First-principles data

PBEsol gives Cs2CdH4 (I4/mmm) an elastic Debye temperature θ_D of 184.0 K.
r2SCAN+D3(BJ) predicts that 3R-tungsten(IV) sulfide (R3m) (+1.2% [1-100] uniaxial strain) has an average Poisson strain of -0.257 %.
r2SCAN+SOC predicts that Cu2Ag4Sc2B (I4/mmm) has an enthalpy of formation of 0.1 eV/atom.
LDA gives In4P3As (Amm2) an enthalpy of formation of -0.2 eV/atom.